Simulation summary

Q: What does HSE03+SOC give for V$_{4}$C (space group #141)?
A: The volume is 12 Å³ per atom.